r2SCAN meta-GGA predicts that a (110)-oriented surface of copper indium oxide (Cu2InO4) [I41/a] (O-terminated, with In beneath, from the bulk band edges) has an ionisation energy of 6.2 eV.
r2SCAN meta-GGA gives a (110)-oriented surface of Ag2CuAsS4 [I-4] (terminated by a half-occupied layer of AgCu, with S beneath) an E_surf of 0.4 J/m2.